Compound & System & Functional & Remark & Closest Rh(ads)–Si(surf) contact [angstrom] & Longest rhodium-phosphorus bond length in the adsorbate [angstrom] & Adsorbate F–P bond length [angstrom] \\
\hline
Rh(PF$_3$)$_2$ on Si-terminated MnP-type RhSi(011) (cell axes b < a < c) pre-covered with 12.6 Si/nm² & 1.58 nm² cell & rev-vdW-DF2 & the search may have missed a lower arrangement of the layer & 2.38 & 2.24 & 1.58 \\